formula & space group & system & method & remark & result \\
\hline
monoclinic HfO2 & P21/c & Ba on Hf's site next to Si on Hf's site, charge -2, atom: O with 1 Si at 1.65 Å, 1 Hf at 2.17 Å and 1 Ba at 2.48 Å, 1.6 Å from the defect & r2SCAN ΔSCF & such values missed their lab check & core-level O 1s binding-energy shift (relative to the same site in the perfect crystal) -0.62 eV; core-level O 1s binding-energy shift (relative to the mean over O's sites in the perfect crystal) -0.86 eV; initial-state part of the O 1s shift (relative to the same site in the perfect crystal) -0.95 eV; final-state (screening) part of the O 1s shift (relative to the same site in the perfect crystal) 0.33 eV \\
α-cristobalite SiO2(101) with 4.9 single silanols per nm² & - & band of the antisymmetric Hf-Cl stretch of Cl bonded to Hf (mixed with the torsion of OH bonded to Si; one mode per cell) at the reacting site before the step O-HfCl3* + H2 → O-HfHCl2* + HCl (earlier: HfCl4 binds at O-H and loses Cl as HCl), 1.6 nm² cell & GGA-PBEsol & not checked against measurements; less sure, as it couples to atoms that were held & infrared intensity (per cell, field normal to the surface) 13 km/mol \\
Si(100)-(2×1), with one Cl on each dimer atom & - & O atom (in CH2O; bonded to C, and to Si of the surface) of reacted HCHO (inserted into a surface Si-Si bond), coverage 0.85 per nm² & r2SCAN ΔSCF on r2SCAN+rVV10 geometries & other products may be lower & core-level O 1s binding energy (from the vacuum level of the adsorbate-free surface, calibrated to one measured line) 537.36 eV \\